DFT results

non-crystalline In–Ga–Zn oxide with [In]:[Ga]:[Zn] = 1:3:6, 21 Ga atoms, defect-free, quenched sample 7
functional: LAK on r2SCAN geometries
remark: such values missed their lab check; a learned potential made the glass
all-site mean magnitude of C_Q (eQV_zz/h) for ⁷¹Ga: 14.3 MHz
average absolute nuclear quadrupole coupling constant (C_Q) of ⁷¹Ga for the 20 sites with 4-fold oxygen coordination: 14.6 MHz

non-crystalline In–Ga–Zn oxide with [In]:[Ga]:[Zn] = 2:3:1, 36 Ga atoms, defect-free, quenched sample 6
functional: LAK on r2SCAN geometries
remark: such values missed their lab check; a learned potential made the glass
all-site mean magnitude of C_Q (eQV_zz/h) for ⁷¹Ga: 17.5 MHz
average absolute nuclear quadrupole coupling constant (C_Q) of ⁷¹Ga for the 23 sites with 4-fold oxygen coordination: 18.5 MHz
average absolute nuclear quadrupole coupling constant (C_Q) of ⁷¹Ga for the 13 sites with 5-fold oxygen coordination: 15.7 MHz

amorphous In-Ga-Zn oxide (In:Ga:Zn = 2:1:2), 14 Ga atoms, defect-free, quenched sample 7
functional: r2SCAN with semicore states
remark: such values missed their lab check; a learned potential made the glass
all-site mean magnitude of C_Q (eQV_zz/h) for ⁷¹Ga: 17.4 MHz
average absolute nuclear quadrupole coupling constant (C_Q) of ⁷¹Ga for the 7 sites with 4-fold oxygen coordination: 16.9 MHz
average absolute nuclear quadrupole coupling constant (C_Q) of ⁷¹Ga for the 7 sites with 5-fold oxygen coordination: 17.8 MHz